Formula & System & Method & Remark & Result \\
\hline
bilayer of a-HfO$_2$ on top of a-SiO$_2$ & O atom (bonded to 1 Si at 1.62 Å and 1 Hf at 1.97 Å with an angle of 132°; 2.4 Å from the defect's centre; 1.5 Å into the amorphous SiO2 from the interface) at interstitial H (charge -1; 2.3 Å into the amorphous SiO2 from the interface) in a stack & r2SCAN ΔSCF on HSE06 geometries & atoms' shifts narrowly missed their lab check; one small model of the interface; includes this model's interface dipole & ΔBE(O 1s) vs. the interior mean of defect-free amorphous HfO$_2$ -0.12 eV \\
Ga-Zn-O in the amorphous phase (Ga:Zn at. ratio 1:2) & O atom (bonded to 2 Ga and 2 Zn at 1.92 to 2.24 Å), pristine, quenched model 1 & HSE06 on r2SCAN geometries & such values missed their lab check; a learned potential made the glass & ¹⁷O quadrupolar coupling constant C_Q -3.34 MHz \\
4H-carborundum & Ga$_{\mathrm{Si}}$ defect, 4H polytype, charge 0, spin 1/2, on the hexagonal site of Si, about C1 symmetry, nucleus: C with 4 Si at 1.89 to 1.91 Å, 2.98 Å from the atom with the most spin & r2SCAN on HSE06 geometries & in a test radical the isotropic part was over 25% off the all-electron value & isotropic ¹³C hyperfine coupling constant 11.0 MHz; anisotropic ¹³C HFC A$_{aniso}$ (A∥ = A$_{iso}$ + 2A_aniso) 7.36 MHz \\
a-SiOCN (11 at.% H, Si$_{40}$O$_{40}$N$_{18}$C$_{10}$H$_{14}$ supercell) & reaction Si-O + H2 → Si-H + H-O of one molecule with one Si-O bond, at one 1.68 Å bond picked for a low transition state, with the attacked Si bonded to 2 O, 1 N and 1 C, and the leaving O to 2 Si at an angle of 153° to the bond & PBE0-D3(BJ) on r2SCAN+rVV10 geometries & barely checked against measurements; the glass is a bond-switching model; probably about 0.2 eV too low, to judge by coupled cluster on molecules & saddle-point energy (isolated molecule + pristine glass taken as zero) 1.63 eV; reaction barrier measured from the molecule's most stable state beside the bond 1.79 eV \\